{"formula": "MgSnSb2(110)", "sg": "I-42d, No. 122", "xc": "RPBE", "remark": "on (110), C nearest to Sb, O to Mg and Sb", "E_ads(dissociated CO2, adjacent fragments, RPBE) [eV]": 0.46}
{"formula": "Rh2CoAl", "sg": "Fm-3m", "xc": "r2SCAN", "calculated density [g/cc]": 9.32, "cohesive energy [eV per atom]": 5.33, "electronic DOS g(E_F) [per eV per atom]": 0.821}
{"formula": "Ba3GeS4", "sg": "Pmn21, No. 31", "xc": "HSE06", "calculated minimum direct band gap [eV]": 2.12, "calculated electronic band gap E_g with SOC included [eV]": 2.12, "calculated density [g/cc]": 4.05, "energy above the lowest-energy combination of other phases [meV/atom]": 56}
{"formula": "CsCrTe", "sg": "P4/nmm", "xc": "r2SCAN+rVV10", "average volume per atom [Å³/atom]": 33.3}
{"formula": "HgIn2SnSe2S4", "sg": "I41/amd, No. 141", "xc": "r2SCAN+rVV10", "ΔH_f [eV per atom]": -0.55}
{"formula": "ordered Hf0.25Zr0.75SnO3", "sg": "Pc, No. 7", "xc": "r2SCAN", "bulk modulus [GPa]": 60}
{"formula": "ordered K1.2Li0.8O", "sg": "P2221, No. 17", "xc": "HSE06", "calculated bandgap [eV]": 2.63}
{"formula": "Lu4NiAu3Pb4", "sg": "P-43m, No. 215", "xc": "r2SCAN", "calculated density [g/cc]": 12.42, "energy above the lowest-energy combination of other phases [meV/atom]": -22, "cohesive energy [eV per atom]": 4.29, "electronic DOS g(E_F) [per eV per atom]": 0.24}
{"formula": "Heusler Fe2VAl(110)", "case": "spin-paired calculation", "xc": "r2SCAN", "surface energy [J m⁻²]": 3.32}
{"formula": "PaO(BO3)", "sg": "C2/m, No. 12", "xc": "r2SCAN+rVV10", "total magnetic moment per atom [μ_B/atom]": 0.00}
{"formula": "Lu2NiSi6", "sg": "C2/m", "case": "(40-1) surface, no spin", "xc": "r2SCAN", "surface energy [J m⁻²]": 1.56}
{"formula": "K13Sc24S40", "sg": "Cm, No. 8", "xc": "r2SCAN+rVV10", "calculated density [g/cc]": 2.86, "energy above the lowest-energy combination of other phases [meV/atom]": 26, "cohesive energy [eV per atom]": 5.16, "electronic DOS g(E_F) [per eV per atom]": 0.14}